Simulation summary

Crystal & Symmetry & System & Method & Result \\
\hline
WRh3 & P63/mmc & (10-10) surface, 9.4 Å film & r2SCAN+SOC & electron work function 4.84 eV \\
Nb2Te3 & C2/m & (100) surface, 18.6 Å film & v2-sregTM & electron work function 4.65 eV \\
orthorhombic GaSeF & Pnnm, orthorhombic & isolated sheet, 1-layer-thick film & GW (G0W0 from r2SCAN) & theoretical min. direct gap 5.616 eV \\
cubic SrGeF$_{6}$ (1 1 0) & Fm$\bar{3}$m, cubic & 14.9 Å thick film & r2SCAN-L & theoretical min. direct gap 5.121 eV \\
monoclinic intermetallic Co$_{2}$PtNi$_{8}$ (0 0 1) & C2/m, monoclinic & 10.7 Å thick film & EAM (force field) & surface formation energy 2.25 J/m^2 \\
trigonal AcScTeO$_{6}$ (11$\bar{2}$0) & P312, trigonal & 10.7 Å thick film & HSE06 & theoretical min. direct gap 4.188 eV \\
NiSn & P6/mmm & (10-11) surface, 8.3 Å film & HSE06 & theoretical E$_{gap}$ 0.00 eV \\
monoclinic SnGe$_{2}$SiSe$_{8}$ & P2, monoclinic & chlorine dopant on a selenium site (Cl$_{\mathrm{Se}}$) (next to 1 Si and 1 Sn), on 1 of 16 sublattice sites & r2SCAN+D3(BJ)-ATM & net spin magnetisation per cell 1 μ_B; highest spin moment of any atom 0.214 μ_B \\